{"compound": "In6GaSnP6", "space_group": "#146", "system": "far pair", "method": "HSE06", "remark": "doubtful: it includes the strain energy of another functional's geometry", "pair interaction energy E_int (negative values indicate attraction) [eV]": -0.465}
{"compound": "Ge7S2Se2Te3", "space_group": "#8", "system": "Sn-on-Ge substitution (site 6 of 7), 1 in 28", "method": "PET-MAD-S 1.6 (machine-learned potential)", "substitution energy [eV]": -0.4}
{"compound": "Ta3WRu2", "space_group": "#74", "system": "(001)-oriented surface, 6.7 Å film", "method": "r²SCAN", "surface energy γ [J/m2]": 3.1}
{"compound": "HfZr2S6", "space_group": "P-31m", "system": "sheet, 1 layer", "method": "HSE06+D3", "calculated electronic band gap [eV]": 2.0}
{"compound": "FeTi2Si2", "space_group": "#127", "system": "(100)-oriented surface, 12.0 Å film", "method": "PBEsol+DMFT", "maximum dynamically screened moment of a d shell in the paramagnetic state [μ_B]": 1.224, "maximum short-time (τ = 0) d-shell moment [μ_B]": 2.129, "ratio of the quasiparticle effective mass to the band mass": 2.230}
{"compound": "HfTiIr4Zn2", "space_group": "#123", "system": "vanadium-on-Ti substitution, 1 in 4", "method": "r²SCAN", "cell parameter a [Å]": 4.313, "cell parameter along the c axis [Å]": 6.315, "average bond length at the dopant site (8 nearest neighbors) [Å]": 2.600, "relative change in mean atomic volume [%]": -0.306}
{"compound": "AuGaTe2", "space_group": "I-42d", "method": "PET-OMat-S+D3(BJ) (machine-learned potential)", "arithmetic mean of the Voigt and Reuss shear moduli [GPa]": 19.26, "Young's modulus (Voigt–Reuss–Hill average) [GPa]": 51.51, "single-crystal elastic constant C11 [GPa]": 70.09, "single-crystal elastic constant C12 [GPa]": 45.66, "single-crystal elastic constant C13 [GPa]": 44.39, "single-crystal elastic constant C33 [GPa]": 65.28}
{"compound": "CdSn3Te4", "space_group": "#123", "system": "(110)-oriented surface, 15.5 Å film", "method": "PBEsol", "work function Φ [eV]": 4.3}
{"compound": "RbAuCdS2", "space_group": "Pcca", "system": "(001) surface, 7.0 Å film", "method": "r²SCAN", "calculated Eg (direct) [eV]": 2.291}
{"compound": "copper germanium sulphide", "space_group": "#44", "system": "Zn-on-Cu substitution, 1 in 10", "method": "MACE-MPA-0 (machine-learned potential)", "substitution energy [eV]": -0.5}
{"compound": "V5Cr4Zn", "space_group": "#123", "system": "(101)-oriented surface, 5.7 Å film", "method": "PBEsol", "surface energy γ [J/m2]": 3.2}
{"compound": "In4Sn2GaBi", "space_group": "#115", "method": "LDA", "remark": "doubtful: it includes the strain energy of another functional's geometry", "excess enthalpy over a mechanical mixture of P4/mmm In6GaBi and P4/mmm Sn6GaBi [meV atom⁻¹]": 2.717}
{"compound": "Cd3ZnS4", "space_group": "#9", "system": "neutral Zn-site vacancy, 32-atom cell", "method": "PBEsol", "calculated maximum gap around the Fermi energy [eV]": 1.297, "calculated energy of the lowest unoccupied state relative to the highest occupied state [eV]": 0.000}
{"compound": "BaMnAs2O8", "space_group": "C2/m", "system": "(110) surface, 8.9 Å film", "method": "PBEsol", "remark": "not the ground state", "largest on-site spin moment [μ_B]": 2.127}
{"compound": "La2CuSbS5", "space_group": "#46", "system": "P-on-Sb substitution, 1 in 4", "method": "PBEsol+D3(BJ)", "remark": "doubtful: it includes the strain energy of another functional's geometry", "substitution energy [eV]": 0.6}
{"compound": "YIrPtSi2", "space_group": "#129", "system": "(100)-oriented surface, 6.1 Å film", "method": "HSE06", "density of electronic states g(E) within roughly 0.2 eV on either side of the Fermi level [states/eV per atom]": 0.634}
{"compound": "indium orthovanadate-I", "system": "Ge-on-vanadium substitution (site 1 of 2), 1 in 4", "method": "HISS", "calculated maximum gap around the Fermi energy [eV]": 3.268, "calculated energy of the lowest unoccupied state relative to the highest occupied state [eV]": 1.953, "M_tot per cell [μ_B]": 1, "largest on-site spin moment [μ_B]": 0.452}
{"compound": "Hf2ZrSe6", "system": "2D form", "method": "HSE06", "VBM depth below vacuum [eV]": 6.2}
{"compound": "Co3AsO8", "space_group": "#166", "system": "neutral As-site vacancy, 48-atom cell", "method": "HSE06", "M_tot per cell [μ_B]": 13, "largest on-site spin moment [μ_B]": 0.963}
{"compound": "HfFeB4", "space_group": "#65", "system": "(010)-oriented surface, 9.0 Å film", "method": "WC", "density of electronic states g(E) within roughly 0.2 eV on either side of the Fermi level [states/eV per atom]": 0.359}
{"compound": "CoAl12", "space_group": "#204", "system": "(001)-oriented surface, 11.1 Å film", "method": "EAM (force field)", "surface energy γ [J/m2]": 1.2}
{"compound": "Fe6Co2PdPtNi6", "space_group": "#42", "method": "r²SCAN", "average bond length from Pd to its 12 closest atoms [Å]": 2.580}
{"compound": "Sc5SiS5", "space_group": "#12", "system": "(100)-oriented surface, 11.0 Å film", "method": "PBEsol", "density of electronic states g(E) within roughly 0.2 eV on either side of the Fermi level [states/eV per atom]": 0.291}
{"compound": "V4Pt5Au", "space_group": "#123", "system": "(110)-oriented surface, 7.6 Å film", "method": "vdW-DF3-opt2", "density of electronic states g(E) within roughly 0.2 eV on either side of the Fermi level [states/eV per atom]": 1.253}